We ran r2SCAN+rVV10 on the band of the antisymmetric N-H stretch of weakly hydrogen-bonded NH2 bonded to Si (2 modes per cell) at the reacting site after the step Ru(dmbd)(CO)3 → Ru(dmbd)(CO)2* + CO (dmbd = 2,3-dimethylbutadiene) on β-Si₃N₄(0001) with 6.0 NH₂/nm² and 6.0 NH/nm² (1.5 nm² cell) (remark: the product may have lower forms) and found that its d_avg of the bonds involved in the stretching mode is 1.010 Å, its Cartesian interatomic force constant along the bond is 42.3 eV/Å² and its H-bond distance from H to the acceptor C or N is 2.33 Å.
We ran r²SCAN on Rh at the Hf position in ordered Hf₀.₅Zr₀.₅O₂ (#7) (net spin 1 μB at charge -2 and 0 μB at charge -3, in a metastable form at charge -3) (remark: a lower electronic state was found; the host also self-traps holes; such values missed their lab check) and found that its emission bandwidth at 0 K for hole capture by a center of charge -3 is 0.48 eV.
When a Cl atom (bonded to Si) of intact adsorbed SiCl2 on hydroxylated monoclinic HfO2(-111), with 2.3 terminal OH and 2.3 bridging OH per nm² (coverage 0.76 per nm²) is calculated with r2SCAN ΔSCF on r2SCAN+rVV10 geometries (remark: not checked against measurements; at best metastable, as a reacted form is lower), the Cl 2p3/2 core-electron binding energy shift (ΔCEBE) relative to Cl bound to Si in an isolated SiCl₂ molecule is -2.37 eV, the initial-state term of ΔE_B(Cl 2p3/2) relative to Cl attached to Si in SiCl₂ gas is -1.31 eV and the final-state component ΔE_final of the Cl 2p3/2 shift from Cl bonded to Si in SiCl₂ gas is -1.06 eV.
We ran r2SCAN on HSE06 geometries on O at the N position adjacent to Ti at the Al position in w-AlN (charge +1, spin 1/2, about Cs symmetry, nucleus: O with 3 Al at 1.90 to 1.93 Å and 1 Ti at 2.10 Å, part of the defect, 2.1 Å from the atom with the most spin) and found that its ¹⁷O quadrupole coupling constant is 1.25 MHz and its net unpaired spin inside the atomic Voronoi polyhedron is 0.036 electrons.
When a single In adatom on Rh(110) is calculated with transition-state theory on r2SCAN+rVV10 with PBEsol's prefactor (remark: this method missed its lab check on barriers; the slab's magnetism may be an artefact; the prefactor is assumed, and may be tenfold off), the per-path rate constant for adatom exchange with a surface atom at 25 °C is 1.3 s⁻¹, the per-path rate constant for adatom exchange with a surface atom at 100 °C is 350 s⁻¹, the per-path rate constant for adatom exchange with a surface atom at 250 °C is 210000 s⁻¹ and the per-path rate constant for adatom exchange with a surface atom at 400 °C is 7.3e+06 s⁻¹.
When an F atom (bonded to Ga of the surface) of reacted WF6 (split into F5W (on Ga and O) and F (on Ga)) on bare β-Ga2O3(010) (coverage 0.73 per nm²) is calculated with r2SCAN ΔSCF on r2SCAN+rVV10 geometries (remark: not checked against measurements; the surface is metastable, as it has a lower form; other products may be lower), the F 1s core-electron binding energy shift (ΔCEBE) relative to F bound to W in an isolated WF₆ molecule is -4.26 eV, the initial-state term of ΔE_B(F 1s) relative to F attached to W in WF₆ gas is -3.45 eV and the final-state component ΔE_final of the F 1s shift from F bonded to W in WF₆ gas is -0.81 eV.
We ran r²SCAN on a silicon monovacancy near the interface of Si₃N₄ with the (001) face of silicon (3.8 Å into the Si from interface 1, at a site bonded to 4 Si, Fermi level at the VBM of Si, against Si) (remark: one site in one model; the defect moves or rebonds away from this site; includes a wider rearrangement of the stack; the carrier is trapped on other atoms nearby; not converged with the cell's size; not checked against measurements) and found that its formation energy, charge state 0 is 3.01 eV.
We ran r2SCAN+rVV10 on the etch step (*N)(*O)2SiF + HF(g) → (*N)(*O)SiF2 + *OH (HF breaking the Si-O back bond) on NH₂/OH/NH-terminated a-Si₂N₂O (1.7, 3.4 and 3.4 groups/nm², respectively) (at the Si that starts bonded to F at 1.59, O at 1.62, O at 1.62 and N at 1.70 Å, whose 1.62 Å bond breaks, 1.18 nm² cell) (remark: one patch of a glass that a learned potential made; one site of one small amorphous model; the surface is metastable, as it has a lower form) and found that its ZPE correction to the activation energy from the adsorbed state is -0.04 eV, its ΔZPE (separated reactants → TS) is 0.03 eV and its ZPE correction to E_ads (before reaction) is 0.07 eV.
When an extra Bi atom in hydrogenated amorphous silicon nitride (SiN:H) with 20% H (charge +3, Fermi level at mid-gap, mean over cells' lowest sites) is calculated with r²SCAN (remark: not checked against measurements; the glass is a bond-switching model; the guest binds to a flaw of the glass in some cells), the formation energy in the Bi-rich limit (bulk Bi reference) is 5.58 eV and the solution energy relative to an isolated Bi atom is 3.30 eV.
We ran r2SCAN + T-matrix and Boltzmann transport on a Te substitutional in c-Si (neutral) (remark: this method missed its lab check; rough, as its electronic state depends on the k-points; sensitive to a small gap between the defect's levels) and found that its critical defect concentration for a 10% drop in κ_L at 300 K is 1.9e+18 cm⁻³ and its critical defect concentration for a 50% drop in κ_L at 300 K is 4e+19 cm⁻³.
We ran HSE on a Nb substitutional in cubic diamond (C) (charge -1, spin 1, about Td symmetry, nucleus: Nb with 12 C at 1.90 to 2.59 Å, part of the defect and with the most spin) (remark: transition-metal guests' couplings missed their lab check; much of the isotropic part may be the PAW potential's error; the PAW potential put a test molecule's isotropic part far off; the orbital term is left out, and may be large) and found that its principal component of A(⁹³Nb) with the smallest absolute value is -94.1 MHz, its intermediate-magnitude ⁹³Nb A-tensor eigenvalue is -94.1 MHz, its largest-magnitude principal value of the ⁹³Nb hyperfine tensor is -94.1 MHz and its core spin-polarization correction to the Fermi-contact hyperfine parameter a_iso of ⁹³Nb is -31.3 MHz.
When Ni at the Y position in cubic Y₂O₃ (#206) (on the Y site with 6 O neighbours at a mean 2.28 Å, net spin 1 μB at charge 0 and 2 μB at charge -1) is calculated with HSE, the ΔQ (0/-1) is 2.74 amu^½ Å and the max. atomic displacement, 0/-1 is 0.25 Å.
When a freestanding 1.19-nm-diameter nanowire oriented along the [101̄0] direction of Co (#194) (46 atoms per repeat) is calculated with GGA-PBEsol, the broken-bond fraction of the ideal bulk-truncated structure (bulk bonds ≤ 2.92 Å) is 20 % and the undercoordinated atom fraction (as cut, before relaxation) is 61 %.
We ran r2SCAN+rVV10 on the etch step (*O)SiF3 + *Si-F → *O-*Si + SiF4(g) (SiF4 leaving, with a neighbour's F; once the site has reacted with 2 HF) on a-SiO₂ surface at a coverage of 4.1 F nm⁻² (at the Si that starts bonded to F at 1.56, F at 1.57, F at 1.57 and O at 1.60 Å, whose 1.60 Å bond breaks, 1.45 nm² cell) (remark: one patch of a glass that a learned potential made; one site of one small amorphous model; the surface is metastable, as it has a lower form) and found that its zero-point correction to the activation barrier is -0.02 eV and its zero-point correction to the reaction energy to the separated products is -0.05 eV.
When the ligand transfer F* + AlCl3 → Cl* + AlFCl2, which hands Cl to a top Hf atom (originally bonded to 6 F) on (100) surface of HfF₄ (1.52 nm² cell) is calculated with HSE06-D3(BJ)//r2SCAN+rVV10 (remark: not checked against measurements), the energy of the most stable bound state found, relative to the separated reactants is -2.01 eV and the reaction energy from the deepest bound state found to the separated products is 2.00 eV.
When Ti at the Mg position in MgO (#225) (charge 0, spin 1, about C2h symmetry, nucleus: O with 6 Mg at 2.10 to 2.11 Å, 4.7 Å from the atom with the most spin, mean of 12 alike) is calculated with PBEsol on HSE06 geometries, the a_iso(¹⁷O) is -0.61 MHz, the ¹⁷O anisotropic hfi parameter (A∥ − a)/2 is -0.13 MHz, the ¹⁷O quadrupole coupling constant is 0.08 MHz and the net unpaired spin inside the atomic Voronoi polyhedron is 0.001 electrons.
We ran r2SCAN on r2SCAN+rVV10 geometries on the reaction Al-O + NH3 → Al-NH2 + H-O of one molecule with one Al-O bond in Al₂SiO₅ in the amorphous state (at one 1.8 Å bond picked as typical, with the attacked Al bonded to 4 O, and the leaving O to 3 Al at angles of 123° and 127° to the bond) (remark: the same calculation in r2SCAN+rVV10 missed its lab check on reaction energies; a learned potential made the glass; other bonds change too; the search is unsure in glasses with a metal; the attacked bond doesn't fully break) and found that its reaction energy relative to the gas-phase molecule and the pristine glass (negative = exothermic) is 2.60 eV.
We ran r²SCAN on an O atom (bonded to 3 In and 1 Zn; 3.71 Å from the defect) at interstitial H (charge -1; as H on metal; nearest metals Zn at 1.7 Å, In at 1.9 Å, In at 2.7 Å, In at 3.3 Å and Ga at 3.3 Å) in a-InGaZnO (In:Ga:Zn = 5:1:3) (remark: not checked against measurements; a learned potential made the glass; usually not the lowest form at this charge; without the cell's charged background, about 0.2 eV higher per unit of positive charge; with the core hole its sign may differ) and found that its initial-state O 1s binding energy relative to the average for oxygen in the defect-free film is 0.18 eV and its ΔE_B(O 1s, initial state) with respect to the same site in the defect-free cell is -0.01 eV.
We ran LDA on Ga₂Se₂Te monolayer, α-In₂Se₃ structure, selenium-gallium-tellurium-gallium-selenium from the bottom (in a form that is polar, but stacked as AbBaC, on its own relaxed lattice) (remark: not checked against measurements; rough, as the gap is nearly or fully closed; the gap closes away from the polar form, so it's sensitive to the k-mesh; the polar form is unstable) and found that its relative energy (polar phase set to zero) is 0.33 meV per 5-atom cell.
We ran r²SCAN on a Zn atom (bonded to 4 O at 1.88 to 2.02 Å) in non-crystalline In-Zn oxide of metal composition In:Zn = 1:3 (defect-free, quenched sample 6) (remark: such values missed their lab check; a learned potential made the glass) and found that its zinc-67 quadrupolar coupling C_Q is 25.9 MHz and its EFG tensor asymmetry is 0.54.
We ran HSE on a Zn vacancy defect in zinc-blende ZnTe (in its lowest form at each charge) (remark: not checked against measurements) and found that its ΔV_rel (q = -1, E_F = E_V) is -16.1 Å3, its V_rel (q = -1, E_F = CBM) is -33.6 Å3, its strain derivative of the defect formation energy, dE_f/dε, for biaxial tension in the (001) plane, q = -1, E_F at the VBM is 44 meV/%, its strain sensitivity of the defect formation energy under [110] uniaxial tensile stress, signed minimum over orientations (q = -1, Fermi level at VBM) is 5 meV/% and its maximum strain derivative of the defect formation energy over orientations, uniaxial tension along [110], charge state -1, Fermi level at the VBM is 38 meV/%.
When Mg at the Al position adjacent to Mg at the Al position in α-Al₂O₃ (#167) (charge 0, spin 1, about Ci symmetry, nucleus: Mg with 6 O at 1.90 to 2.25 Å, part of the defect, 2.01 Å from the atom with the most spin, mean of 2 alike) is calculated with DD-PBE0 on HSE06 geometries, the ²⁵Mg NQCC is -8.32 MHz and the net unpaired spin inside the atomic Voronoi polyhedron is 0.003 electrons.
We ran optB86b-vdW on r2SCAN geometries on vacancy-assisted Y migration in NiAl (#221) (starting from Y on Ni's site and a vacancy of Ni, whose lowest pair has Y moved to Al's site, rich limits set by the pure elements or spontaneous vacancies, ignoring other compounds) (remark: the same calculation in r2SCAN missed its lab check; may not be converged with the cell's size; an upper bound; diffusion in real samples may be far faster) and found that its E_a for diffusion, equilibrium c_v, Ni-rich is 3.07 eV and its E_a for diffusion, equilibrium c_v, Al-rich is 2.01 eV.
We ran HSE06 on r2SCAN geometries on an O atom (bonded to 2 In, 1 Ga and 1 Zn at 2.00 to 2.23 Å) in a-InGaZnO (In:Ga:Zn = 2:1:1) (defect-free, quenched sample 8) (remark: such values missed their lab check; a learned potential made the glass) and found that its nuclear quadrupole coupling constant C_Q of ¹⁷O is -2.25 MHz.
We ran PW6B95-D3(BJ)//ωB97X-D3(BJ) on the exchange reaction SnCl₄(g) + GeH₄(g) → SnHCl₃(g) + GeH₃Cl(g) (remark: not checked against measurements) and found that its enthalpy of the singlet transition state relative to the separated reactants at 298 K is 135.5 kJ mol⁻¹.
When a Si dangling bond (backed by two Si and one O) with added NH2 (charge 0; 0.4 Å into the amorphous HfO2 from the interface; nearest its centre are N at 0.3 Å, H at 1.0 Å and H at 1.1 Å) in a stack of HfO₂/Si(001) interface is calculated with PBEsol on HSE06 geometries (remark: atoms' shifts narrowly missed their lab check; one small model of the interface), the initial-state Si 2p BE with the defect minus that without it, for one atom 1.5 Å from the defect center is 0.13 eV, the initial-state O 1s BE with the defect minus that without it, for one atom 2.7 Å from the defect center is 0.03 eV, the initial-state O 1s BE with the defect minus that without it, for one atom 3.0 Å from the defect center is 0.07 eV, the initial-state Si 2p BE with the defect minus that without it, for one atom 3.0 Å from the defect center is -0.18 eV, the initial-state Si 2p BE with the defect minus that without it, for one atom 3.1 Å from the defect center is -0.08 eV and the defect-induced O 1s XPS binding energy shift in the initial-state approximation for the one atom of the lower-valued of 2 types located 3.2 Å from the center of the defect is -0.09 eV.
We ran HISS + transition-state theory with r2SCAN prefactors on Cl on O's site in amorphous In-Ga oxide (In:Ga = 1:2) (mean over sites) (remark: a learned potential made the glass; not checked against measurements; a lower hop is often missed; one hop doesn't show how mobile it is) and found that its decimal logarithm of the per-second rate for Cl hopping to another site over the lowest barrier, charge +1, at 100 °C is -15.2, its decimal logarithm of the per-second rate for Cl hopping to another site over the lowest barrier, charge +1, at 250 °C is -6.9 and its decimal logarithm of the per-second rate for Cl hopping to another site over the lowest barrier, charge +1, at 400 °C is -2.3.
We ran ωB97M-V//r2SCAN+rVV10 on the reaction Zn(CH3CN)* + 2 F* → Zn vacancy + ZnF2(CH3CN)(g) at a top Zn atom (originally bonded to 5 F) on (110) surface of ZnF₂ (1.65 nm² cell) (remark: not checked against measurements) and found that its desorption energy of the etching product is 4.46 eV.
When Cd-substituted AlP (F-43m, 3.12% Cd occupancy on the Al site, 7.6×10²⁰ cm⁻³) (periodic array of neutral dopants, at the undoped r2SCAN lattice, no spin-orbit coupling) is calculated with r²SCAN (remark: the same calculation in HSE06 missed its lab check), the calculated doped-minus-undoped band gap difference using the host-like band edges is -0.103 eV.
When Ar trapped at a vacancy of Si in Mo3Si (Pm-3n) (Ar next to 12 Mo) is calculated with r²SCAN, the lowest of the three local vibrational mode energies of Ar (host atoms fixed) is 11 meV, the intermediate ħω of the three localized Ar modes in a rigid host lattice is 15 meV and the highest of the three localised-mode energies of argon (frozen host) is 15 meV.
We ran PW6B95-D3(BJ)//ωB97X-D3(BJ) on the product complex of the gas-phase protolysis Cu(P(CH3)3)(acac) + HI → Cu(P(CH3)3)I + Hacac (singlet; Hacac: acetylacetone (enol), acac: acetylacetonate) (remark: not checked against measurements) and found that its enthalpy relative to the separated reactants at 298 K is -118.2 kJ mol⁻¹.
When Sr at the In position in ordered In₀.₂₅Al₀.₇₅P (#215) (an ordered alloy) is calculated with HSE (remark: not checked against measurements), the PL band width W(300 K) for electron capture by the 0 state is 0.29 eV.